DFT results

1. KCuHfS3 (space group Cmcm, #63): DFT-r2SCAN mean atomic volume 21.2 Å3/atom
2. Cs2KIrF6 (space group Fm-3m, #225): DFT-HSE06 mean atomic volume 19.3 Å3/atom
3. Fe2RuIr8 (space group C2/m, #12): DFT-PBEsol (remark: not the ground state) mean atomic volume 13.5 Å3/atom
4. Sc4SbTeSe2 (space group P2/m, #10): DFT (LDA) mean atomic volume 21.3 Å3/atom